Calculated properties

Crystal	Symmetry	System	Functional	Remark	Result
rutile SnO<sub>2</sub>	-	point defect C<sub>O</sub>, magnetic moment 0 μB in charge state +4 and 1 μB in charge state +3, metastable configuration in charge states +4 and +3	DD-r2SCAN	it has rearranged away from the named sites; one charge is never the lowest (negative U); the same atoms are lower as another defect; an unsure charge correction; from an extrapolated curve; such barriers missed their lab check, and real ones can be far lower	height of the crossing point above the initial-state minimum in the configuration coordinate diagram, electron capture at q = +4 0.01 eV; Marcus-theory energy barrier to electron capture, initial charge +4 0.01 eV; Marcus barrier for hole capture in charge state +3 0.18 eV
zinc-blende GaP	F-43m	Te on P's site, charge +1, atom: Ga with 3 P at 2.33 Å and 1 Te at 2.64 Å, 2.6 Å from the defect	HSE06 ΔSCF on r2SCAN geometries	such values missed their lab check, which had only other elements; one k-point can split like atoms by about 0.3 eV	E<sub>B</sub>(Ga 2p) − E<sub>B</sub>(Ga 2p, perfect crystal) 0.54 eV